{"formula": "B2 ScIr", "sg": "Pm-3m", "case": "(211) slab", "xc": "GGA-PBE", "E_surf [J/m²]": 2.03}
{"formula": "C54 TiGe2", "sg": "Fddd", "case": "(001) surface", "xc": "r2SCAN meta-GGA", "E_surf [J/m²]": 1.65}